Calculated properties

Compound	Symmetry	Method	Remark	net magnetic moment μ [μB per atom]
ordered ZnSe0.5S0.5	P-4m2	r²SCAN+rVV10	-	0.0
Ho2AlS	Cmcm	r²SCAN+rVV10	4f moments left out	0.0